Formula	Symmetry	System	Functional	Remark	Result
zinc blende BeO	-	-	r²SCAN	-	position of the hole polaron level relative to the valence band edge 2.42 eV; stabilisation energy of the self-trapped hole relative to the delocalised hole 0.51 eV
LaMgPd₂Al	P4/nmm	-	r²SCAN	-	bulk elastic modulus 82 GPa
RuGe₂	Cmce	-	r²SCAN	-	density 8.60 g/cm3; energy relative to competing phases 122 meV atom⁻¹; atomization energy per atom 4.83 eV/atom; density of states at the Fermi energy 0.11 per eV per atom
wurtzite-derived BeSiN₂(120)	-	-	r²SCAN	-	surface formation energy 2.52 J m-2
PrHf₂F₁₁	Ibam	-	r²SCAN	4f levels left out	calculated band gap E_g 7.33 eV
Ti3Te4	C2/m	-	r2SCAN+rVV10	-	E_form -0.88 eV/atom
NdFe₂Si₂(001)	I4/mmm	slab: large	RPBE	relaxed again to a c axis 6% shorter than its try's	energy of nitrogen adsorption with the revised Perdew–Burke–Ernzerhof (RPBE) functional -0.26 eV
CuSCN	P6₃mc	-	r2SCAN, without spin-orbit coupling, over all directions	-	average electron effective mass 0.86 m_e
ZrWN₂	Pnma	-	r²SCAN	-	cell volume per atom 11.1 Å^3/atom
C₅H₇ON₃S·3H₂O(100)	P1̄	-	r2SCAN+rVV10	-	ionisation energy 5.17 eV
ZnIn₂GeN₄	I4̄2m	-	HSE06 with spin-orbit coupling where it matters, at 300 K	-	m*_DOS,e (HSE06) 0.14 m_e
MnAl7W12O48	P1	-	r²SCAN	-	shear elastic modulus 38 GPa; E-modulus 84 GPa
TmPd₆Bi(112)	P4/mmm	-	r²SCAN	-	WF 4.32 eV
Cu₂CdSnTeSe₃	Cm	-	r2SCAN+rVV10	-	bulk elastic modulus 60 GPa
BaSrO₂	R3̄m	chlorine at an interstitial site (Clᵢ)	r2SCAN, against HSE06's band edges	-	donor level below the CBM 3.23 eV
Sb4Te3	R-3m	-	r2SCAN+D4	-	shear elastic modulus 21 GPa; E-modulus 51 GPa
Cu2GeTe2S	Imm2	-	r2SCAN+rVV10	-	bulk elastic modulus 65 GPa
In2SnS	I-42d	-	the study of doping limits (r2SCAN, against HSE06's band edges)	-	p-type pinning energy relative to the VBM 0.09 eV
AgHg2BSe4	I-4	-	r2SCAN+rVV10	-	degree of elongation of the equilibrium particle shape 1; flatness of the equilibrium crystal shape 1.2; area fraction of the dominant facet family in the Wulff shape 80 %; weighted surface energy of the Wulff shape 0.32 J m-2; formation energy of a 5-nanometer particle -0.099 eV/atom; Wulff shape sphericity Ψ 0.90
HgCd₃S₄	P4̄3m	-	DD-r2SCANH with spin-orbit coupling	-	energy by which the lowest direct gap exceeds the band gap with the DD-r2SCANH functional 0.00 eV
Zn2AlO2N	Cc	-	r²SCAN	-	cell volume per atom 11.2 Å^3/atom
Ag₁₆Ga₇SbB₈S₃₂	P1	spin polarisation off	r2SCANh	-	cell volume per atom 18.9 Å^3/atom
Mg2WN3	C2/c	-	r²SCAN	-	cell volume per atom 11.8 Å^3/atom
chalcopyrite ZnGeP₂(110)	I4̄2d	-	r²SCAN	-	ionisation energy 5.55 eV
As₄S₃	R3̄m	-	r2SCAN+rVV10	-	E_form -0.05 eV/atom
ErFe₄Ge₂	Pnnm	-	r²SCAN	-	shear elastic modulus 66 GPa; E-modulus 169 GPa
Sr2CuGeSi2	Fmmm	(111) surface	GGA-PBEsol	-	WF 3.18 eV
Ti₂TaMo₂(101̄4)	R3̄m	-	r²SCAN	-	surface formation energy 2.60 J m-2
La2FeC	Immm	-	r2SCAN+rVV10	-	degree of elongation of the equilibrium particle shape 1.11; flatness of the equilibrium crystal shape 2.19; area fraction of the dominant facet family in the Wulff shape 44 %; weighted surface energy of the Wulff shape 0.91 J m-2; formation energy of a 5-nanometer particle 0.066 eV/atom; Wulff shape sphericity Ψ 0.84
GeTe₃	Pmm2	-	r2SCAN+rVV10	-	E_form 0.06 eV/atom
Pd20Te7	R-3	-	r²SCAN	-	r2SCAN adsorption energy of O relative to that of CO 3.43 eV
Ba4Mg3Al5	P63/mmc	-	r2SCAN+rVV10	-	bulk elastic modulus 32 GPa